DFT results

- (1 1 0) Zr<sub>3</sub>Ga<sub>5</sub> surface (space group Cmcm, No. 63), 11.0 Å thick layer: HISS work function 4.26 eV
- LiTaCoAl (space group F-43m), (110) surface, 12.5 Å film: HSE06 work function 3.52 eV
- Ag5In2Sn2 (space group P-1), (010) surface, 15.2 Å film: HSE06 work function 4.06 eV
- (1 1 0) Ir<sub>3</sub>Rh<sub>5</sub> surface (space group P4/mmm, No. 123), 5.7 Å thick layer: HSE06 work function 5.11 eV
- MgRu<sub>2</sub>Al<sub>3</sub>, (110) slab, thickness: approx. 9 Å, indexing: ordered cell, substitution: Ga for outermost Al: PBEsol work function 4.41 eV
- Co3Pt4Ni (space group I4/mmm), (100) surface, 9.4 Å film: r²SCAN work function 5.03 eV
- (1 1 0) Ru<sub>2</sub>RhAl<sub>3</sub> surface (space group P4/mmm, No. 123), 8.4 Å thick layer: WC work function 4.70 eV
- (11-20) LaZnSi surface (space group P-6m2, No. 187), 4.2 Å thick layer: AM05 work function 2.73 eV
- (11-20) CaYRh<sub>4</sub>Sn<sub>2</sub> surface (space group P-6m2, No. 187), 8.9 Å thick layer: PBEsol work function 4.03 eV
- RbK2OsO4 (space group #119), (100) surface, 15.8 Å slab: WC work function 3.08 eV
- (0 1 0) Ta<sub>5</sub>Mo surface (space group Cmmm, No. 65), 6.9 Å thick layer: r2SCAN+rVV10+SOC work function 4.97 eV
- (1 0 0) HfNi<sub>2</sub>Si<sub>2</sub> surface (space group P4/nmm, No. 129), 7.4 Å thick layer: PBEsol work function 4.49 eV
- CaSn<sub>4</sub>Se<sub>6</sub>, (100) slab, thickness: approx. 9 Å, indexing: ordered cell, substitution: Te for outermost Se: PBEsol work function 4.90 eV
- Mn (space group P63/mmc), (0001) surface, 9.9 Å film: vdW-DF3-opt1 work function 5.35 eV [experiment: Mn (I-43m): work function 4.14 eV (contact potential)]
- (1 0 0) Mg<sub>8</sub>Pd<sub>2</sub>Sn<sub>3</sub> surface (space group Cmmm, No. 65), 8.7 Å thick layer: PBEsol work function 4.00 eV
- HfBiTe (space group R-3m), sheet, 4 layers: optB88-vdW work function 4.85 eV